DFT results

We ran PBE on Ni3Ge2 in P-6m2 and found that its theoretical electronic band gap is 0.00 eV.

When MnCuO2 in P-1 ((100)-plane biaxial strain: +2.4%) is calculated with PBEsol, the theoretical electronic band gap is 0.62 eV.